{"compound": "Zr3ZnO", "space_group": "Cmcm", "system": "(110) surface, 6.5 Å film", "method": "HSE03", "work function [eV]": 3.44}
{"compound": "Sr₂MgBi₂(100) slab", "space_group": "No. 36", "system": "film thickness 4.9 Å", "method": "HSE06 hybrid DFT", "mean distance to the nearest neighbour [Å]": 3.018, "distance between the film's outermost nuclei [Å]": 3.018, "shortest distance between two atoms [Å]": 2.872}